First-principles data

Compound; System; Theory; Remark; Average hafnium Born charge along a [e]; avg. Hf Born effective charge (BEC, bb component) [e]; Born effective charge along c averaged over all Hf ions [e]; Average oxygen Born charge along a [e]; avg. O Born effective charge (BEC, bb component) [e]; Born effective charge along c averaged over all O ions [e]
Ba-doped SrHfO3 perovskite (2 Ba replacing Sr per 8 f.u.); one quasi-random cell, stress-free, space group P21/m, pseudocubic axes a ≤ b ≤ c; PBEsol on r²SCAN+rVV10 geometries; not checked against measurements; 5.76; 5.73; 5.78; -2.76; -2.76; -2.81
a (111) superlattice of perovskite SrTiO3 and SrHfO3; 1 and 3 cation planes in turn, stress-free, space group P21/c, pseudocubic axes a ≤ b ≤ c; PBEsol on r²SCAN+rVV10 geometries; not checked against measurements; 6.01; 5.98; 5.98; -2.86; -2.85; -2.85
perovskite SrHfO3 with 4 Ca for Sr in 8 formula units; one quasi-random cell, stress-free, space group Pm, pseudocubic axes a ≤ b ≤ c; PBEsol on r²SCAN+rVV10 geometries; not checked against measurements; 5.64; 5.63; 5.70; -2.69; -2.70; -2.74
a (111) superlattice of perovskite SrTiO3 and SrHfO3; 2 and 2 cation planes in turn, stress-free, space group Pc, pseudocubic axes a ≤ b ≤ c; PBEsol on r²SCAN+rVV10 geometries; not checked against measurements; 6.23; 6.24; 6.24; -2.97; -2.98; -2.98